Simulation summary

Within MACE-MPA-0 (machine-learned potential), Hf4VCN4 (I4mm) is found to have an elastic stiffness coefficient c44 of 112.4 GPa, a Voigt-Reuss-Hill Poisson ratio ν_VRH of 0.281, a longitudinal sound speed in the polycrystalline material of 6.105 km/s, a vt (polycrystal) of 3.372 km/s and a θD from elastic constants of 497.5 K.
Within PET-OMat-S (machine-learned potential), Cu6 Fe2 Ni1 Sc3 (R-3m, No. 166) is found to have an elastic stiffness coefficient c44 of 46.97 GPa, a Voigt-Reuss-Hill Poisson ratio ν_VRH of 0.337, a longitudinal sound speed in the polycrystalline material of 5.076 km/s, a vt (polycrystal) of 2.519 km/s and a θD from elastic constants of 347.6 K.
S2 Sc2 Se1 (R-3m, No. 166) was studied in PET-OMat-S+D3(BJ) (machine-learned potential), where its elastic stiffness coefficient c44 equals 13.11 GPa and its Voigt-Reuss-Hill Poisson ratio ν_VRH equals 0.258.
Au4 Zr1 (I4/m, No. 87) was studied in EAM (force field), where its elastic stiffness coefficient c44 equals 35.49 GPa, its Voigt-Reuss-Hill Poisson ratio ν_VRH equals 0.442, its longitudinal sound speed in the polycrystalline material equals 3.166 km/s, its vt (polycrystal) equals 1.018 km/s and its θD from elastic constants equals 129.8 K.
Ga1 Mg2 Zr1 (I4/mmm, No. 139) was studied in HSE06 hybrid DFT, where its elastic stiffness coefficient c44 equals 27.34 GPa.
Within r2SCAN+D4, fluorite-type AuAl2 is found to have an elastic stiffness coefficient c44 of 58.30 GPa, a Voigt-Reuss-Hill Poisson ratio ν_VRH of 0.334, a longitudinal sound speed in the polycrystalline material of 4.868 km/s, a vt (polycrystal) of 2.433 km/s and a θD from elastic constants of 310.7 K. When it is measured, the Debye temperature is 297 K (CaF2 type, calorimetric, from 1.4-4.2 K heat capacity, low-temperature calorimetry).
Within MACE-MPA-0 (machine-learned potential), Be1 Li2 Si1 Te4 (I-42m, No. 121) is found to have an elastic stiffness coefficient c44 of 14.13 GPa, a Voigt-Reuss-Hill Poisson ratio ν_VRH of 0.319, a longitudinal sound speed in the polycrystalline material of 3.351 km/s, a vt (polycrystal) of 1.729 km/s and a θD from elastic constants of 190.6 K.
Within PET-OMat-S (machine-learned potential), ZrTiMn2Cu8Ga4 (I4/mmm) is found to have an elastic stiffness coefficient c44 of 75.68 GPa and a Voigt-Reuss-Hill Poisson ratio ν_VRH of 0.362.